| formula | case | method | remark | result |
|---|---|---|---|---|
| monoclinic Ga2O3 | iridium-for-gallium substitution (Ir_Ga), Ga site with O coordination number 6 and average bond distance 2.00 Å, supercell moment 1 μB for charge +1, 0 μB for charge 0 | HSE06 | the host also self-traps holes; such values missed their lab check | photoluminescence linewidth at 0 K for recombination of a valence-band hole with the defect in charge state 0 0.52 eV |
| monoclinic HfO2(-111) fluorinated to 18.3 F atoms/nm² | O atom (bonded to H and C; donating an H bond to F) of intact adsorbed EtCOOH, surface coverage 0.76 nm⁻² | r2SCAN ΔSCF on r2SCAN+rVV10 geometries | not checked against measurements; the surface is metastable, as it has a lower form; a bond of the surface opens | core-level O 1s binding-energy shift (relative to O bonded to H and C in gaseous EtCOOH) 0.41 eV; initial-state part of the O 1s shift (relative to O bonded to H and C in gaseous EtCOOH) 1.83 eV; final-state (screening) part of the O 1s shift (relative to O bonded to H and C in gaseous EtCOOH) -1.42 eV |
| amorphous Ga-Zn oxide (Ga:Zn = 1:5) | 12 Ga atoms, defect-free, quenched sample 5 | r2SCAN | not checked against measurements; a learned potential made the glass | width (standard deviation) of the distribution of initial-state 1s shifts over gallium atoms 0.19 eV; lowest Ga 1s core-electron binding energy (CEBE) shift from the site average in the initial-state picture -0.50 eV; highest Ga 1s binding energy shift from the atoms' average in the initial-state approximation 0.26 eV |
| the gas-phase ion-pair formation e⁻ + Si(NMe2)3(OMe) → Si(NMe2)2(OMe)⁻ + NMe2⁺ (rearranged) + e⁻ | - | r2SCAN-D4//ωB97X-D3(BJ) | not checked against measurements | thermochemical reaction threshold ΔE(0 K) 8.96 eV |